DFT (PBE) predicts that chromium mononitride in P6_3/mmc, no. 194 has a net magnetization of 0.0 μ_B/atom.

r2SCAN+U gives BaEu2NiO5 in Immm, no. 71 a net magnetization of 0.0 μ_B/atom.